Simulation summary

| Compound | System | Functional | Remark | Result |
|---|---|---|---|---|
| Ge(111):H (1 H per top Ge) | etch step (*Ge)2GeH2 → the surface without it + GeH2(g) (GeH2 leaving; once the site has reacted with 1 H2), 1.25 nm² surface cell | r²SCAN+rVV10 | its k-points omit Γ, so the gap may be too wide | E_HOMO − E_vac of the slab before reaction -4.74 eV; energy of the lowest unoccupied state of the initial slab, referenced to vacuum -3.20 eV |
| Si0.5Ge0.5(100)-(2×1), with one F on each dimer atom | etch step (*Ge)(*Si)GeF2 + H(g) → (*Si)GeHF2 + *Ge• (H• breaking the Ge-Ge back bond; once the site has reacted with 1 F2), at a site with one Ge that starts bonded to F at 1.72, F at 1.78, Si at 2.40 and Ge at 2.43 Å, whose 2.43 Å bond breaks, 1.22 nm² cell | r²SCAN+rVV10 | its k-points omit Γ, so the gap may be too wide; one random arrangement of the alloy | E_HOMO − E_vac of the slab before reaction -7.05 eV; energy of the lowest unoccupied state of the initial slab, referenced to vacuum -5.56 eV |
| α-cristobalite SiO2(101) with 4.9 single silanols per nm² | reaction Sn-O-H* + LaCp3 → Sn-O-La(C5H5)2* + CpH (next cycle's ligand exchange; following O-H* + SnCl4 → O-SnCl3* + HCl and then O-SnCl3* + H2O → O-SnCl2(OH)* + HCl and then O-SnCl2(OH)* + H2O → O-SnCl(OH)2* + HCl and then O-SnCl(OH)2* + H2O → O-Sn(OH)3* + HCl; the grafted Sn is bonded to one O and one OH of the surface), 1.63 nm² cell | r²SCAN+rVV10 | the starting surface has a lower form | E_HOMO − E_vac of the slab before the reaction step -7.86 eV; E_LUMO of the slab vs. vacuum (before the step) -2.91 eV; transition-state shift in the cell's outward dipole with respect to the surface before the reaction step 0.07 e Å |
| β-Si₃N₄(0001) functionalized with 6.0 NH₂ and 6.0 NH per square nanometer | reaction Al-N-H* + AlCl3 → Al-N-AlCl2* + HCl (next cycle's ligand exchange; following N-H* + AlMe3 → N-AlMe2* + CH4 and then N-AlMe2* + NH3 → N-AlMe(NH2)* + CH4 and then N-AlMe(NH2)* + NH3 → N-Al(NH2)2* + CH4; the grafted Al is bonded to one N and two NH2 of the surface), 1.50 nm² supercell | r²SCAN+rVV10 | - | E_HOMO − E_vac of the slab before the reaction step -4.43 eV; E_LUMO of the slab vs. vacuum (before the step) -0.80 eV; position of the slab's highest filled level on the vacuum scale following the reaction and release of any volatile product -5.57 eV; lowest unoccupied eigenvalue of the final-state slab (E_vac = 0, any gas-phase product removed) -1.68 eV |
| Si(110), with one F on each top Si atom | etch step (*Si)(*SiF)2SiF + F2(g) → (*Si)(*SiF)SiF2 + *SiF2 (F2 breaking the Si-Si chain bond), 1.25 nm² cell | r²SCAN+rVV10 | its k-points omit Γ, so the gap may be too wide | E_HOMO − E_vac of the slab before reaction -7.02 eV; energy of the lowest unoccupied state of the initial slab, referenced to vacuum -5.02 eV |
| clean monoclinic HfO₂ (-111) surface | reaction H2S → SH* + H* (dissociative adsorption), 1.31 nm² supercell | r²SCAN+rVV10 | - | E_HOMO − E_vac of the slab before the reaction step -6.86 eV; E_LUMO of the slab vs. vacuum (before the step) -2.34 eV; transition-state shift in the cell's outward dipole with respect to the surface before the reaction step -0.01 e Å |